Simulation summary

| compound | space group | system | method | remark | result |
|---|---|---|---|---|---|
| Al2O3/In0.5Ga0.5As(110) | - | As atom (bonded to 1 F at 1.89 Å, 1 Ga at 2.41 Å and 1 In at 2.65 Å; bonded to the added F; 0.7 Å into the In0.5Ga0.5As from the interface) at an As dangling bond (backed by two Ga and one In) with added F (charge 0; 0.9 Å into the In0.5Ga0.5As from the interface) in a stack | r²SCAN ΔSCF on HSE06 geometries | atoms' shifts narrowly missed their lab check; one small model of the interface; the alloy is an ordered stand-in | As 3d binding energy shift referenced to the average in the interior of defect-free In0.5Ga0.5As 1.15 eV |
| zinc-blende GaAs | F-43m | Ta on Ga's site, charge +2, atom: As with 1 Ta at 2.47 Å and 3 Ga at 2.53 Å, 2.5 Å from the defect | HSE06 ΔSCF on r²SCAN geometries | such values missed their lab check; one k-point can split like atoms by about 0.3 eV | ΔEB(As 3d) relative to the perfect crystal 0.56 eV |